## Sn on Zn's site with added H near the interface of amorphous Al2O3 on ZnO(11-20), z = 2.3 Å into ZnO, with z = 0 at interface 1
r2SCAN results
remark: one site in one model; one charge is only metastable; the same calculation in HSE06 missed its lab check
(+3/+2) charge transition level above the VBM of ZnO: 1.79 eV
(+3/+1) charge transition level above the VBM of ZnO: 1.31 eV